Computed values

Q: What does MACE-MPA-0 (machine-learned potential) give for BaSrAl4O8 in P1 (remark: doubtful: the cell and its end members may not have kept one structure)?
A: The mixing enthalpy with respect to C2 SrAl2O4 and C2 BaAl2O4 is 5.254 meV per atom.